DFT results

- tetradymite-type Sb$_{2}$SeTe$_{2}$, shear strain of +6.75% between the [1$\bar{1}$00] and [0001] directions: HSE06+D3(BJ) energy relative to the unstrained cell 10.85 meV/atom, shear stress 1.355 GPa
- ordered In$_{0.6}$Ga$_{0.2}$Al$_{0.2}$As (space group Imm2, No. 44): HLE17 computed smallest direct gap 0.296 eV
- MgNbCu4 (space group F-43m): SevenNet-l3i5 (machine-learned potential) shear modulus (Hill average) 49.36 GPa, Young's modulus (Hill average) 131.1 GPa, elastic constant C11 176.4 GPa, elastic constant C12 102.8 GPa, elastic constant C44 60.13 GPa, Poisson's ratio (Hill average) 0.328
- Ti4Se7S (space group Cm): r2SCAN density of states within about 0.4 eV of the Fermi level 0.295 states/eV per atom
- ordered Hf$_{0.5}$Ti$_{0.5}$WO$_{4}$ (space group Cmmm, No. 65): LDA volume 11 Å³/atom
- ordered RhAsSe$_{0.75}$S$_{0.25}$ (space group Cm, No. 8): PBEsol lowest optical phonon at the zone centre (negative if imaginary) 121.4 cm⁻¹
- BaCu$_{3}$O$_{4}$ (space group Cmmm, No. 65), +3% biaxial strain parallel to (010): PET-OMat-S (machine-learned potential) (remark: without LO-TO splitting) highest zone-center phonon frequency 498 cm-1
- NiZrO$_{3}$ (space group R$\bar{3}$, No. 148), (10$\bar{1}$0)-plane biaxial strain: +1.5%, cell clamped out of plane: r2SCAN net magnetic moment 0.4 μB/atom
- Nb$_{2}$CSi (space group P6$_{3}$/mmc, No. 194): r2SCAN (remark: without LO-TO splitting) highest zone-center phonon frequency 599 cm-1
- CaBe$_{5}$As$_{4}$ (space group P$\bar{3}$m1, No. 164): r2SCAN hole mass (harmonic mean over directions) 0.313 m_e
- AgCuCdSiSe$_{4}$ (space group I$\bar{4}$, No. 82), at the lattice parameters of AgCuZnSiSe$_{4}$: HSE06 computed band gap 1.7 eV
- ordered Rb$_{0.5}$Na$_{0.5}$HI$_{2}$ (space group I222, No. 23): MACE-MPA-0 (machine-learned potential) (remark: without LO-TO splitting) highest zone-center phonon frequency 925 cm-1